Simulation summary

- SnSrCs2I6 (P2_1/c, monoclinic): r2SCAN meta-GGA volume 48.9 Å^3/atom
- PtNi3 (P6_3/mmc, hexagonal), double counting: fixed, bands: r2scan, kelvin: 600: r²SCAN+DMFT at 600 K with a fixed double counting, paramagnetic DMFT gap in the paramagnetic phase 0.0 eV, largest long-lived local moment along one axis in paramagnetic DMFT 0.29 μB, max. local √⟨m_z²⟩ (DMFT) 1.04 μB
- W3AlN5 (Pmn2_1, orthorhombic), (011) slab: r2SCAN meta-GGA surface formation energy 2.58 J/m2
- Al4Pt5Ir2Y (I4/mmm, tetragonal): r2SCAN meta-GGA formation energy per atom -1.11 eV/atom
- RuCrF8 (P-1, triclinic): r²SCAN+U+rVV10 volume 12.0 Å^3/atom
- BiIn5Se (P6/mmm, hexagonal): r²SCAN+rVV10 magnetic moment 0.00 μB per atom
- Mn3CaO4 (I-42m, tetragonal): r2SCAN meta-GGA modulus of rigidity 22 GPa, Young's modulus (Y) 61 GPa
- AlIn3Be4B4S16 (P-4, tetragonal): r2SCAN meta-GGA magnetic moment 0.00 μB per atom
- V2HfMg2O6 (Pnma, orthorhombic): r²SCAN+U modulus of rigidity 98 GPa, Young's modulus (Y) 242 GPa
- InMnAs (P4/nmm, tetragonal): r2SCAN meta-GGA site magnetic moment (max.) 3.84 μB, magnetic polarization J 0.00 T, absolute DOS spin polarization at EF 0.00 %, ferromagnetic stabilization energy relative to the lowest competing magnetic order -301 meV per magnetic atom
- RuBa3O5 (Cmmm, orthorhombic): r2SCAN meta-GGA volume 16.7 Å^3/atom
- AlMn3Hf2 (R-3m, rhombohedral): r2SCAN meta-GGA D_calc 9.32 g/cc, E_hull (compound itself excluded from the hull) 14 meV per atom, E_coh per atom 4.61 eV/atom, Fermi-level density of states 0.78 per eV per atom
- Ni2O3H2 (R-3m, rhombohedral): r²SCAN+U+rVV10 bulk modulus K 98 GPa
- Al13Fe9Ge2 (P2/m, monoclinic): PBEsol+DMFT at 600 K with a fixed double counting, paramagnetic DMFT gap in the paramagnetic phase 0.0 eV, ratio of the DMFT effective mass to the band mass 1.31, DMFT electronic specific heat coefficient per formula unit 15.3 mJ/(mol K²), max. local √⟨m_z²⟩ (DMFT) 1.66 μB, largest long-lived local moment along one axis in paramagnetic DMFT 0.19 μB
- BiGa2CaAs (P2_1/m, monoclinic): r²SCAN+rVV10 bulk modulus K 52 GPa
- CuCeCl6 (P2/c, monoclinic): r²SCAN+U volume 25.4 Å^3/atom